Simulation summary

Task: estimate the r2SCAN+U result for NiCu8Ca7O16 (space group Pmm2, no. 25).
Answer: bulk modulus 127 GPa

Task: estimate the r2SCAN result for WZrTeO8 (space group C2, no. 5).
Answer: bulk modulus 82 GPa

Task: estimate the r2SCAN+rVV10 result for Rh2(SO4)3 (rhodium sulphate) (space group R-3, no. 148).
Answer: bulk modulus 78 GPa

Q: What does r2SCAN+U give for murdochite-type MnMg6O8?
A: The bulk modulus is 152 GPa.

Task: estimate the r2SCAN result for Pt2Pd2Co (space group R-3m, no. 166).
Answer: bulk modulus 217 GPa

Q: What does r2SCAN give for SrCa2Ni3Ir3 (space group P2)?
A: The bulk modulus is 130 GPa.

Q: What does r2SCAN give for La15Ge9O (space group P63mc, no. 186)?
A: The bulk modulus is 54 GPa.

Q: What does r2SCAN+rVV10 give for PrC12Br2 (space group Immm)?
A: The bulk modulus is 104 GPa.

Q: What does r2SCAN give for RbTeOF5 (space group P1)?
A: The bulk modulus is 16 GPa.

Q: What does r2SCAN+rVV10 give for Bi3B4Br5 (space group P1, no. 1)?
A: The bulk modulus is 17 GPa.

Task: estimate the r2SCAN result for LaYCoAlO6 (space group Pc).
Answer: bulk modulus 202 GPa

Task: estimate the r2SCAN result for Co2NbSn (space group Fm-3m).
Answer: bulk modulus 188 GPa